Computed values

Within PBEsol ΔSCF on r2SCAN+rVV10 geometries, a surface Ag atom (bonded to 9 Ag, and to O of the adsorbate; level with the adsorbate-free surface's top heavy atom; one of 3 alike) beside the adsorbed product of the step H2O → OH* + H* (H2O dissociates at a bond to H) on clean Ag(111) (areal coverage of 0.87 per square nanometer) (remark: the product may have lower forms) is found to have an Ag 3d5/2 core-level binding energy relative to EF (calibrated against one experimental peak) of 367.94 eV and an Ag 3d5/2 core-level shift with respect to the substrate line of -0.38 eV.